Simulation summary

[HSE06] AlCrTi4C2 (space group P-6m2, hexagonal): computed bandgap = 0.00 eV
[HSEsol] InCuAg2S4 (space group I-4, tetragonal), (100) slab, 14.0 Å thick: computed bandgap = 0.00 eV
[HSE06] CuV3 (space group Cmmm, orthorhombic), (010) slab, 9.7 Å thick: computed bandgap = 0.00 eV
[evGW0@r2SCAN] CoSI (space group C2/m), sheet, 1 layer: computed bandgap = 2.28 eV
[PBEsol] Ga2Si2O7 (space group C2/m, monoclinic): computed bandgap = 3.66 eV
[HISS] SnBe2SiP4 (space group I-4, tetragonal): computed bandgap = 1.96 eV
[r²SCAN] Sn2Cu (space group Pnma, orthorhombic), (100) slab, 5.3 Å thick: computed bandgap = 0.00 eV
[HISS] Ni5CuPt4Ir4 (space group P-1, triclinic): computed bandgap = 0.00 eV